First-principles data

With PBEsol, we obtain for a (110) film of MgSc3Pd2 (about 12 Å thick) a density of states N(E) averaged over approximately E$_{F}$ ± 0.2 eV of 0.926 states/eV per atom.
With PBEsol, we obtain for Ag$_{2}$GeIn$_{2}$O$_{6}$ (space group No. 12) (remark: without LO-TO splitting) a highest phonon wavenumber at q = 0 (without LO–TO splitting) of 612 cm-1.
Calculations on Ag$_{2}$CoNb$_{4}$ (space group No. 65) with PET-OMat-S (machine-learned potential) yield a ΔH$_{f}$ of 0.25 eV/atom.
With rVV10, we obtain for a free-standing 2D crystal of AgF$_{12}$Ta$_{2}$ (space group No. 2) (1L) an energy of cleavage of 0.25 J/m2.